crystal & space group & functional & calculated energy band gap [eV] \\
\hline
rhombohedral SrAg$_{2}$Au & R3m, No. 160 & AM05 & 0.00 \\
trigonal Ag$_{2}$In$_{3}$ & P$\bar{3}$m1, No. 164 & DFT (r2SCAN) & 0.00 \\
tetragonal Li$_{5}$AuO$_{2}$Te & P4/mmm, No. 123 & hybrid DFT (HSE06) & 1.92 \\
tetragonal SrRhGa$_{6}$ & P4/mmm, No. 123 & DFT (r2SCAN) & 0.00 \\